Relaxed structures from a DFT study of these cases:
- Sn on Ga's site with added H near the interface of amorphous Al2O3 on amorphous InGaZnO4
- Sn on Ga's site near the interface of amorphous Al2O3 on amorphous InGaZnO4

They can include metastable forms and reference structures, such as a clean host or a free molecule. Learned potentials proposed many of the starting structures, and made any amorphous part.

A periodic cell (Al52Ga19HIn20O158SnZn20, charge +2), relaxed in r2SCAN:
271
Lattice="11 0 0 0 11 0 0 0 25.6374" pbc="T T T"
O 0.334 10.098 0.148
Ga 8.496 4.012 0.213
O 7.671 9.517 0.171
In 2.668 3.928 0.549
Zn 6.968 0.231 0.635
Zn 3.636 0.263 0.564
O 5.72 7.385 0.755
O 5.947 2.912 1.147
Ga 5.771 5.566 1.122
In 3.533 7.552 1.101
O 1.353 7.791 1.11
In 9.467 9.113 1.104
O 9.137 5.448 1.17
H 6.907 2.816 1.327
O 3.925 5.405 1.272
In 0.11 6.113 1.27
Zn 10.861 2.692 1.521
O 8.924 2.762 1.535
O 3.257 9.697 1.617
O 3.332 2.072 1.75
Zn 1.378 9.817 1.817
O 1.034 4.215 2.13
O 5.563 10.991 2.056
O 0.688 1.064 2.327
O 8.912 10.597 2.543
O 9.659 7.583 2.588
Sn 5.232 1.812 2.66
O 6.453 5.498 2.874
Zn 8.54 5.835 3.056
O 4.342 7.585 3.121
Ga 2.223 1.693 3.25
Ga 10.403 0.235 3.398
Zn 8.665 2.789 3.5
O 1.055 6.562 3.523
In 4.29 9.713 3.493
O 7.043 1.774 3.556
O 0.469 9.66 3.567
Ga 1.37 4.726 3.944
Ga 10.811 7.896 3.984
O 2.988 0.275 4.117
Zn 5.056 4.684 4.091
O 4.507 2.748 4.167
O 9.297 4.404 4.269
Zn 2.879 7.008 4.292
O 1.581 2.887 4.444
In 6.116 7.309 4.356
O 6.126 9.384 4.405
In 7.56 10.869 4.359
O 3.199 5.113 4.559
O 9.884 1.444 4.657
O 8.01 6.834 5.021
O 3.026 8.714 5.144
Zn 1.709 10.088 5.087
O 6.27 4.13 5.567
Ga 5.643 2.381 5.689
Zn 10.977 2.932 5.674
O 8.916 10.058 5.717
O 0.819 4.844 5.837
O 10.757 8.006 5.769
O 6.667 0.923 6.028
In 8.312 4.914 6.029
O 5.096 6.743 6.121
In 2.742 3.914 6.346
O 4.074 2.216 6.689
In 8.779 8.178 6.709
Zn 0.346 6.436 6.782
O 0.927 10.674 6.754
In 9.861 0.501 6.902
In 3.946 8.214 6.994
O 9.655 2.635 7.141
Zn 2.674 0.847 7.175
O 1.412 2.475 7.199
Zn 5.639 5.349 7.438
O 9.457 6.197 7.409
O 4.174 10.318 7.356
O 1.824 7.572 7.614
O 7.012 8.75 7.771
In 6.376 10.793 7.759
O 7.406 4.445 7.868
Ga 0.864 9.17 7.876
O 3.954 4.464 7.98
O 8.386 0.381 8.421
O 10.143 8.869 8.464
In 8.012 2.565 8.597
Ga 4.328 2.691 8.591
O 6.005 1.875 8.651
In 0.21 3.062 8.824
O 3.292 1.106 9.143
Zn 8.54 5.522 9.071
O 4.202 8.265 9.11
O 10.887 1.012 9.304
O 5.896 6.085 9.308
Ga 3.858 10.152 9.276
O 1.932 9.691 9.355
Zn 2.237 7.532 9.602
O 9.435 3.838 9.704
In 6.321 8.128 9.663
O 5.676 10.371 9.874
Zn 1.578 0.488 10.023
O 1.645 3.915 10.033
Ga 9.975 7.935 10.09
O 8.299 7.094 10.224
In 9.335 0.199 10.429
O 4.479 3.408 10.402
Ga 4.674 5.27 10.381
O 0.452 6.918 10.389
Zn 5.987 1.311 10.559
O 7.902 1.726 10.679
O 3.166 6.362 10.809
Ga 2.822 3.013 11.212
O 9.738 9.364 11.279
O 2.091 1.396 11.611
In 1.17 5.337 11.632
In 9.121 3.035 11.744
O 3.411 9.358 11.771
Zn 7.489 6.376 11.986
Ga 4.221 7.499 11.972
O 5.915 8.445 11.991
O 5.404 5.908 12.05
O 5.16 1.219 12.263
O 10.964 3.634 12.319
O 10.049 0.999 12.427
Zn 5.037 10.311 12.353
O 8.111 4.67 12.475
O 2.773 4.185 12.605
Ga 0.836 1.275 12.909
Ga 9.8 8.958 13.092
Ga 2.281 9.137 13.248
O 8.314 7.786 13.257
Zn 4.33 4.859 13.433
O 0.54 8.297 13.388
O 3.224 7.39 13.488
O 0.517 5.632 13.646
Ga 5.96 2.026 13.662
O 7.826 2.219 13.732
Ga 6.697 8.465 13.796
O 1.487 10.775 13.789
O 5.866 3.824 14.03
Al 0.017 4.008 14.11
Al 7.714 4.112 14.097
O 6.28 10.226 14.056
O 0.664 2.332 14.378
Al 0.632 7.021 14.631
O 9.515 10.019 14.566
In 9.348 1.136 14.77
O 9.383 3.839 14.893
O 7.435 5.629 15.068
O 3.087 9.289 15.064
O 5.711 7.645 15.23
O 4.104 5.727 15.314
Al 3.616 7.556 15.293
O 5.342 1.479 15.357
Al 1.894 10.5 15.518
O 10.207 7.306 15.613
O 3.032 3.404 15.741
O 1.958 6.807 15.729
Al 6.21 10.968 15.659
Al 5.793 5.756 15.835
O 0.663 4.269 15.996
Al 2.442 5.069 16.029
Al 8.651 6.543 16.028
Al 1.356 2.525 16.065
Al 9.816 9.046 16.063
O 7.855 0.371 16.207
O 2.209 1.013 16.27
Al 4.592 2.814 16.333
O 8.163 8.296 16.326
O 0.47 9.735 16.321
O 10.486 1.911 16.577
Al 9.76 3.615 16.705
O 5.711 4.161 16.772
O 5.536 9.799 16.783
Al 6.499 8.256 16.921
O 8.926 5.219 17.214
O 8.041 2.895 17.271
O 3.942 7.715 17.256
O 6.624 6.431 17.391
Al 7.243 4.423 17.63
O 2.735 10.237 17.739
Al 7.904 1.223 17.752
O 2.499 5.236 17.805
Al 4.176 9.361 17.803
O 4.276 1.989 17.85
O 1.532 2.612 18.043
Al 0.997 9.647 18.021
Al 2.641 1.102 18.092
Al 2.706 6.911 18.271
O 10.328 3.573 18.521
O 1.371 8.014 18.527
O 10.169 9.141 18.465
O 6.475 0.601 18.598
Al 10.871 1.828 18.607
Al 1.155 4.343 18.632
O 6.732 8.551 18.7
O 0.831 0.233 18.843
O 9.293 0.887 18.786
O 0.132 5.798 18.91
Al 7.215 6.851 19.15
Al 9.458 5.109 19.226
Al 10.706 7.499 19.24
O 7.467 4.832 19.35
Al 5.106 1.605 19.379
O 8.954 6.904 19.35
O 4.55 9.415 19.605
Al 9.496 10.34 19.589
Al 6.388 10.049 19.721
O 3.361 0.978 19.842
O 3.454 6.786 19.884
O 1.913 4.273 20.311
O 5.944 2.929 20.357
O 5.963 6.48 20.378
O 8.01 10.155 20.444
O 0.478 1.932 20.495
Al 0.967 0.236 20.717
Al 4.816 7.827 20.695
O 5.62 0.461 20.832
Al 6.155 4.729 20.79
O 2.101 9.855 20.923
Al 3.783 10.566 20.852
O 9.761 4.74 20.959
Al 2.953 5.532 21.018
O 0.142 7.557 20.965
O 10.46 10.392 21.041
Al 1.33 3.065 21.457
O 6.128 8.875 21.456
Al 6.559 1.819 21.655
O 4.38 4.66 21.652
Al 0.043 5.85 21.785
Al 1.698 8.181 21.764
O 3.611 8.151 22.02
Al 7.608 9.557 22.037
O 1.811 6.288 22.128
O 8.218 2.346 22.216
Al 8.876 4.205 22.418
O 7.171 4.868 22.353
O 2.736 2.475 22.452
O 0.463 3.983 22.642
O 3.931 10.906 22.653
O 0.966 0.463 22.771
Al 10.521 10.072 22.765
Al 4.146 3.444 22.916
O 9.035 8.958 22.869
O 7.093 0.055 22.995
O 5.606 2.43 23.041
O 9.826 6.017 23.068
Al 2.601 0.871 23.23
O 0.763 8.835 23.253
Al 5.402 10.725 23.609
Al 8.379 1.289 23.66
Al 4.146 7.834 23.65
Al 6.592 5.742 23.793
O 5.007 6.354 23.786
Al 9.279 7.456 23.807
O 9.823 0.333 23.957
O 9.303 3.761 24.193
O 5.389 9.067 24.195
Al 0.1 3.885 24.32
O 7.588 7.149 24.258
O 4.12 3.407 24.712
Al 0.477 0.667 24.772
O 2.826 8.07 24.765
O 2.295 0.668 24.912
Al 5.718 2.463 24.897
Al 1.038 8.442 25.005
O 5.186 0.708 25.071
O 7.465 1.837 25.066
O 10.278 7.761 25.241
Al 6.602 8.278 25.211
O 0.365 2.384 25.255
O 6.758 4.703 25.3
O 1.055 5.013 25.268

A periodic cell (Al52Ga19HIn20O158SnZn20, charge +2), relaxed in r2SCAN:
271
Lattice="11 0 0 0 11 0 0 0 25.6374" pbc="T T T"
Ga 8.304 3.676 0.231
O 7.599 9.491 0.231
O 0.245 10.04 0.265
Zn 3.58 0.287 0.519
In 2.586 3.946 0.504
Zn 6.926 0.252 0.605
O 5.711 7.216 0.689
O 5.787 3.233 1.119
O 9.049 5.206 1.068
Ga 5.702 5.339 1.089
In 3.57 7.513 1.083
O 1.353 7.713 1.094
In 9.401 9.078 1.125
In 10.98 6.087 1.165
O 3.837 5.385 1.307
O 8.928 2.553 1.623
Zn 10.802 2.811 1.617
O 3.267 9.714 1.596
O 3.286 2.028 1.718
Zn 1.39 9.604 1.857
O 5.627 0.094 2.134
O 0.985 4.281 2.141
O 0.573 1.038 2.234
Sn 5.287 1.982 2.49
O 9.652 7.452 2.522
O 8.825 10.536 2.624
O 6.424 5.54 2.872
Zn 8.462 5.689 2.907
Ga 2.106 1.555 3.109
O 4.369 7.645 3.109
Ga 10.351 0.204 3.378
Zn 8.625 2.756 3.531
O 0.405 9.611 3.544
In 4.283 9.783 3.481
O 1.101 6.587 3.586
O 6.865 1.927 3.788
Ga 1.413 4.744 3.935
Ga 10.76 7.82 3.967
O 2.898 0.26 4.118
O 4.491 2.843 4.106
O 9.246 4.422 4.223
Zn 5.094 4.855 4.186
H 3.513 2.844 4.28
O 1.788 2.874 4.344
Zn 2.901 7.054 4.275
In 6.171 7.386 4.318
In 7.528 10.906 4.403
O 6.083 9.449 4.464
O 9.949 1.483 4.618
O 3.22 5.15 4.628
O 8.029 6.917 5.063
Zn 1.639 10.017 5.081
O 3.051 8.744 5.151
O 6.295 4.173 5.568
Ga 5.795 2.398 5.651
Zn 0.091 2.844 5.662
O 10.766 8.004 5.748
O 8.947 10.089 5.721
O 0.817 4.789 5.808
In 8.35 4.981 6.001
O 6.785 0.951 6.131
O 5.143 6.741 6.083
In 2.763 4.021 6.462
O 4.165 2.29 6.617
Zn 0.369 6.432 6.75
In 8.808 8.202 6.725
O 0.962 10.665 6.765
In 9.903 0.46 6.973
In 4.009 8.23 6.963
Zn 2.776 0.861 7.105
O 1.489 2.477 7.167
O 9.738 2.586 7.155
O 4.231 10.338 7.34
Zn 5.706 5.375 7.443
O 9.503 6.205 7.407
O 1.856 7.554 7.592
O 7.468 4.44 7.839
O 7.043 8.749 7.798
In 6.423 10.791 7.815
Ga 0.915 9.16 7.886
O 4.021 4.491 8.037
O 8.424 0.36 8.479
O 10.189 8.874 8.469
In 8.061 2.559 8.592
Ga 4.386 2.685 8.581
O 6.052 1.879 8.673
In 0.246 3.036 8.818
O 3.324 1.122 9.095
Zn 8.586 5.519 9.069
O 4.246 8.261 9.071
O 10.925 0.988 9.3
O 5.954 6.074 9.317
Ga 3.894 10.151 9.258
O 1.987 9.685 9.35
Zn 2.288 7.514 9.581
O 9.472 3.832 9.696
In 6.354 8.12 9.689
O 5.686 10.378 9.896
Zn 1.627 0.485 10.008
O 1.678 3.917 10.005
Ga 10.014 7.942 10.105
O 8.345 7.089 10.227
O 4.516 3.391 10.404
Ga 4.716 5.257 10.381
O 0.497 6.926 10.383
In 9.375 0.207 10.473
Zn 6.017 1.339 10.588
O 7.935 1.736 10.691
O 3.211 6.356 10.793
Ga 2.848 3.015 11.198
O 9.769 9.36 11.304
O 2.109 1.4 11.596
In 1.198 5.343 11.633
In 9.149 3.046 11.75
O 3.434 9.34 11.775
Zn 7.516 6.378 11.995
Ga 4.245 7.485 11.981
O 5.942 8.434 11.985
O 5.43 5.899 12.053
O 5.174 1.213 12.275
O 10.989 3.654 12.308
O 10.079 1.007 12.442
Zn 5.051 10.303 12.353
O 8.12 4.665 12.474
O 2.798 4.192 12.584
Ga 0.872 1.27 12.921
Ga 9.819 8.952 13.125
O 8.329 7.782 13.266
Ga 2.301 9.123 13.252
Zn 4.343 4.857 13.444
O 0.558 8.292 13.403
O 3.24 7.37 13.49
Ga 5.967 2.019 13.68
O 7.836 2.21 13.746
O 0.547 5.636 13.651
Ga 6.712 8.457 13.811
O 1.518 10.769 13.788
O 5.878 3.818 14.025
Al 0.041 4.014 14.108
Al 7.723 4.107 14.097
O 6.281 10.216 14.057
O 0.722 2.358 14.363
Al 0.643 7.019 14.65
O 9.527 10.004 14.603
In 9.337 1.114 14.79
O 9.399 3.849 14.879
O 7.435 5.624 15.065
O 3.113 9.28 15.056
O 5.713 7.639 15.232
O 4.112 5.72 15.321
Al 3.632 7.548 15.301
O 5.336 1.469 15.368
Al 1.922 10.488 15.522
O 10.216 7.295 15.63
O 1.973 6.807 15.742
Al 6.197 10.953 15.663
O 3.043 3.404 15.751
Al 5.798 5.75 15.845
O 0.671 4.27 16.001
Al 2.451 5.067 16.044
Al 8.655 6.534 16.024
Al 1.372 2.523 16.063
Al 9.831 9.032 16.122
O 7.835 0.355 16.215
O 2.22 1.007 16.269
O 8.163 8.281 16.322
O 0.503 9.71 16.312
Al 4.589 2.8 16.354
O 10.489 1.905 16.545
Al 9.761 3.608 16.692
O 5.712 4.15 16.774
O 5.536 9.784 16.79
Al 6.507 8.251 16.932
O 8.914 5.205 17.206
O 8.038 2.875 17.256
O 3.945 7.703 17.274
O 6.615 6.429 17.395
Al 7.244 4.401 17.628
O 2.751 10.22 17.73
Al 7.88 1.209 17.758
O 2.505 5.229 17.822
Al 4.19 9.345 17.828
O 4.268 1.978 17.871
O 1.528 2.608 18.032
Al 1.016 9.633 18.013
Al 2.63 1.085 18.099
Al 2.706 6.905 18.291
O 10.145 9.124 18.408
O 10.314 3.561 18.502
O 1.361 8.003 18.539
O 6.461 0.588 18.623
Al 10.86 1.816 18.596
Al 1.143 4.334 18.624
O 6.748 8.553 18.71
O 0.84 0.226 18.804
O 9.288 0.857 18.755
O 0.117 5.791 18.871
Al 9.452 5.099 19.212
Al 7.206 6.843 19.152
Al 10.696 7.482 19.235
O 7.457 4.812 19.343
O 8.945 6.893 19.346
Al 5.088 1.582 19.405
O 4.56 9.396 19.626
Al 9.464 10.309 19.568
Al 6.381 10.036 19.754
O 3.344 0.946 19.855
O 3.431 6.786 19.916
O 1.861 4.275 20.325
O 0.433 1.925 20.433
O 5.923 2.903 20.374
O 5.944 6.469 20.363
O 7.997 10.179 20.474
Al 0.956 0.218 20.68
Al 4.818 7.818 20.726
Al 6.137 4.708 20.77
O 5.595 0.438 20.866
O 9.767 4.739 20.946
O 2.084 9.806 20.86
Al 3.76 10.531 20.885
Al 2.925 5.519 21.03
O 0.119 7.52 20.972
O 10.451 10.334 20.994
Al 1.274 3.03 21.441
O 6.148 8.862 21.493
O 4.356 4.641 21.633
Al 6.541 1.796 21.692
Al 1.679 8.18 21.749
Al 0.036 5.822 21.804
O 3.594 8.212 22.017
Al 7.602 9.614 22.088
O 8.207 2.357 22.159
O 1.8 6.287 22.153
O 7.174 4.879 22.295
O 2.688 2.453 22.43
Al 8.858 4.185 22.381
O 0.959 0.454 22.559
O 0.423 3.943 22.649
O 3.898 10.926 22.698
Al 10.56 10.148 22.753
Al 4.1 3.412 22.876
O 9.049 9.02 22.918
O 7.093 0.135 23.042
O 5.587 2.451 23.069
O 9.802 5.96 23.104
Al 2.501 0.849 23.207
O 0.756 8.856 23.266
Al 4.144 7.914 23.64
Al 8.466 1.481 23.699
Al 6.58 5.763 23.72
O 5.025 6.446 23.68
Al 5.388 10.824 23.659
Al 9.27 7.458 23.781
O 9.886 0.432 24.012
O 9.254 3.538 24.157
O 7.582 7.16 24.23
Al 0.031 3.852 24.324
O 5.369 9.145 24.253
O 4.005 3.46 24.658
O 2.824 8.086 24.773
O 2.166 0.57 24.883
Al 5.685 2.67 24.947
Al 1.028 8.408 25
Al 0.39 0.674 25.072
O 5.171 0.821 25.132
O 7.453 1.928 25.122
O 6.683 4.597 25.104
O 0.973 5.027 25.227
O 10.257 7.719 25.245
Al 6.561 8.234 25.211
O 0.401 2.433 25.368

A periodic cell (Al52Ga19HIn20O158SnZn20, charge +2), relaxed in r2SCAN:
271
Lattice="11 0 0 0 11 0 0 0 25.6374" pbc="T T T"
O 0.323 10.102 0.136
Ga 8.379 3.696 0.203
O 7.682 9.512 0.186
Zn 7.193 0.341 0.422
In 2.626 3.962 0.512
Zn 3.673 0.308 0.565
O 5.734 7.28 0.743
O 9.083 5.222 1.031
O 5.854 3.239 1.103
Ga 5.722 5.376 1.067
In 3.571 7.576 1.123
O 1.364 7.794 1.116
In 9.48 9.096 1.104
In 0.041 6.092 1.194
O 3.864 5.429 1.276
O 9.088 2.526 1.513
Zn 10.992 2.623 1.518
O 3.344 9.783 1.734
O 3.409 1.955 1.788
Zn 1.431 9.851 1.784
O 5.837 0.109 1.881
O 1.049 4.193 2.092
O 0.835 0.981 2.328
Sn 5.411 1.999 2.507
O 9.612 7.437 2.489
H 6.137 10.457 2.572
O 8.928 10.539 2.573
Zn 8.444 5.702 2.847
O 6.395 5.537 2.873
O 4.282 7.62 3.178
Ga 10.455 0.232 3.316
Ga 2.368 1.63 3.34
Zn 8.729 2.765 3.404
O 1.022 6.494 3.507
O 0.407 9.561 3.486
O 7.04 1.84 3.671
In 4.069 9.687 3.754
Ga 1.317 4.662 3.924
Ga 10.738 7.787 3.91
O 6.162 9.553 4.014
O 4.484 2.635 4.099
Zn 5.014 4.678 4.096
O 9.204 4.444 4.181
In 6.134 7.388 4.244
Zn 2.835 6.926 4.302
O 2.806 0.204 4.414
O 1.548 2.834 4.423
O 9.832 1.42 4.547
O 3.158 5.043 4.549
In 7.722 10.976 4.492
O 7.969 6.947 5.053
O 2.9 8.602 5.244
Zn 1.415 9.833 5.155
Ga 5.642 2.328 5.607
O 6.205 4.111 5.554
Zn 10.963 2.757 5.682
O 10.777 7.995 5.699
O 0.757 4.766 5.822
In 8.252 4.975 5.937
O 8.959 10.084 5.879
O 5.119 6.759 6.044
O 6.645 0.883 6.084
In 2.695 3.842 6.318
O 4.077 2.171 6.643
Zn 0.339 6.401 6.725
In 8.776 8.163 6.729
O 0.943 10.588 6.855
Zn 2.728 0.743 7.04
In 3.937 8.113 7.045
In 9.932 0.363 7.226
O 1.402 2.388 7.188
O 9.664 2.486 7.174
Zn 5.615 5.298 7.373
O 9.453 6.194 7.363
O 4.189 10.23 7.356
O 1.806 7.489 7.659
O 7.428 4.431 7.798
O 6.995 8.73 7.793
In 6.357 10.772 7.823
O 3.923 4.427 7.928
Ga 0.896 9.092 7.969
Ga 4.294 2.652 8.544
O 10.143 8.856 8.483
O 8.32 0.33 8.572
In 7.992 2.555 8.582
O 5.987 1.87 8.656
In 0.209 3.03 8.807
Zn 8.543 5.512 9.019
O 3.272 1.059 9.089
O 4.195 8.225 9.146
O 10.841 0.956 9.322
O 5.87 6.04 9.256
Ga 3.848 10.122 9.291
O 1.939 9.64 9.427
O 9.434 3.833 9.672
Zn 2.227 7.487 9.651
In 6.314 8.08 9.669
O 5.638 10.369 9.923
Zn 1.573 0.478 9.989
O 1.626 3.894 10.025
Ga 9.952 7.931 10.122
O 8.287 7.065 10.212
O 4.456 3.377 10.367
Ga 4.674 5.24 10.372
O 0.43 6.914 10.421
In 9.276 0.224 10.55
Zn 5.945 1.371 10.571
O 7.866 1.789 10.716
O 3.162 6.322 10.832
Ga 2.811 2.997 11.202
O 9.719 9.357 11.31
O 2.063 1.384 11.585
In 1.174 5.325 11.643
In 9.117 3.087 11.734
O 3.433 9.336 11.786
O 5.405 5.885 12.029
Zn 7.478 6.389 12.001
Ga 4.228 7.479 11.983
O 5.937 8.412 11.994
O 5.145 1.221 12.279
O 10.957 3.654 12.323
Zn 5.07 10.302 12.314
O 10.047 1.019 12.46
O 8.111 4.694 12.496
O 2.78 4.161 12.598
Ga 0.849 1.266 12.927
Ga 9.812 8.941 13.122
O 8.321 7.779 13.275
Ga 2.3 9.136 13.262
Zn 4.323 4.851 13.444
O 0.556 8.294 13.4
O 3.237 7.377 13.502
Ga 5.957 2.028 13.671
O 0.549 5.63 13.663
O 7.822 2.227 13.75
Ga 6.707 8.468 13.813
O 1.502 10.773 13.802
O 5.864 3.828 14.032
Al 0.027 4.014 14.119
Al 7.714 4.114 14.111
O 6.292 10.231 14.051
O 0.701 2.354 14.372
Al 0.646 7.022 14.647
O 9.525 10.022 14.578
In 9.339 1.142 14.785
O 9.392 3.845 14.895
O 7.436 5.631 15.078
O 3.099 9.289 15.068
O 5.716 7.652 15.238
O 4.113 5.731 15.324
Al 3.63 7.559 15.308
O 5.344 1.482 15.366
Al 1.911 10.498 15.539
O 10.212 7.31 15.615
O 3.042 3.414 15.749
O 1.969 6.817 15.747
Al 6.212 10.971 15.66
Al 5.799 5.765 15.852
O 0.67 4.276 16.012
Al 2.454 5.078 16.043
Al 8.653 6.549 16.034
Al 1.368 2.533 16.069
Al 9.825 9.05 16.075
O 7.856 0.371 16.215
O 2.215 1.021 16.275
Al 4.598 2.818 16.344
O 8.171 8.304 16.328
O 0.478 9.735 16.333
O 10.496 1.917 16.567
Al 9.769 3.619 16.707
O 5.719 4.166 16.782
O 5.539 9.804 16.785
Al 6.51 8.27 16.934
O 8.928 5.221 17.214
O 8.051 2.893 17.267
O 3.951 7.724 17.268
O 6.63 6.448 17.397
Al 7.252 4.418 17.636
O 2.74 10.239 17.732
Al 7.907 1.224 17.761
O 2.519 5.249 17.817
Al 4.186 9.369 17.82
O 4.279 1.992 17.857
O 1.537 2.623 18.049
Al 1.001 9.656 18.035
Al 2.644 1.106 18.102
Al 2.713 6.926 18.287
O 10.332 3.58 18.521
O 10.175 9.153 18.485
O 6.481 0.606 18.606
Al 10.877 1.837 18.614
Al 1.158 4.362 18.621
O 1.38 8.031 18.553
O 6.757 8.575 18.707
O 0.846 0.248 18.846
O 9.305 0.889 18.783
O 0.133 5.819 18.864
Al 9.469 5.126 19.212
Al 7.221 6.867 19.155
O 7.473 4.835 19.349
O 8.959 6.914 19.35
Al 10.711 7.507 19.254
Al 5.107 1.609 19.388
O 4.562 9.422 19.616
Al 9.494 10.35 19.61
Al 6.399 10.059 19.743
O 3.36 0.976 19.847
O 3.448 6.82 19.906
O 1.904 4.311 20.307
O 5.923 2.931 20.363
O 5.952 6.495 20.356
O 0.475 1.944 20.502
O 8.014 10.195 20.478
Al 0.976 0.252 20.719
Al 4.827 7.847 20.719
O 5.61 0.466 20.834
Al 6.143 4.734 20.765
O 9.802 4.771 20.943
O 2.107 9.882 20.942
Al 3.804 10.575 20.879
Al 2.949 5.562 21.027
O 0.139 7.548 20.984
O 10.471 10.405 21.055
Al 1.343 3.084 21.44
O 6.151 8.891 21.477
O 4.373 4.684 21.636
Al 6.55 1.815 21.684
Al 0.068 5.843 21.82
Al 1.699 8.205 21.775
O 3.613 8.224 22.025
O 8.216 2.418 22.093
Al 7.596 9.64 22.09
O 1.829 6.325 22.154
O 7.181 4.93 22.287
O 2.741 2.46 22.41
Al 8.857 4.244 22.354
O 0.519 4.028 22.634
O 3.968 10.94 22.682
O 0.968 0.474 22.795
Al 10.512 10.106 22.785
Al 4.129 3.456 22.878
O 9.03 8.995 22.907
O 7.095 0.18 23
O 5.618 2.511 23.055
O 9.807 5.962 23.107
Al 2.614 0.878 23.231
O 0.753 8.847 23.265
Al 8.548 1.604 23.639
Al 6.586 5.792 23.723
O 5.027 6.468 23.716
Al 4.168 7.949 23.655
Al 5.431 10.845 23.675
Al 9.277 7.453 23.805
O 9.826 0.425 23.963
O 9.309 3.525 24.088
Al 0.086 3.883 24.294
O 7.592 7.168 24.258
O 5.413 9.166 24.255
O 4.029 3.487 24.659
Al 0.511 0.675 24.76
O 2.86 8.16 24.796
O 2.324 0.618 24.909
Al 5.716 2.702 24.937
Al 1.055 8.453 25.015
O 5.235 0.87 25.111
O 7.511 2.005 25.057
O 6.713 4.627 25.096
O 0.48 2.407 25.229
O 0.998 5.05 25.232
O 10.289 7.734 25.245
Al 6.594 8.266 25.238
